LiAgAl2Te4 [I-4], bands: hse06, direction: fastest, kelvin: 300, field: 100, length: 50 by ensemble Monte Carlo (on r2SCAN's valleys corrected by HSE06) -> electron mobility parallel to the electric field (Monte Carlo) 670 cm²/Vs
GaP [P6_3mc], bands: hse06, direction: fastest, kelvin: 300, field: 100, length: 50, screening: 0.0237 by ensemble Monte Carlo (on r2SCAN's valleys corrected by HSE06, with an input set by hand) (remark: with an input chosen by hand) -> electron mobility parallel to the electric field (Monte Carlo) 390 cm²/Vs
InAlP2 [Pmn2_1], bands: hse06, direction: fastest, kelvin: 300, field: 100, length: 50 by ensemble Monte Carlo (on r2SCAN's valleys corrected by HSE06) -> electron mobility parallel to the electric field (Monte Carlo) 280 cm²/Vs
ZnBeTe2 [P-4m2], bands: hse06, direction: fastest, kelvin: 300, field: 100, length: 50 by ensemble Monte Carlo (on r2SCAN's valleys corrected by HSE06) -> electron mobility parallel to the electric field (Monte Carlo) 490 cm²/Vs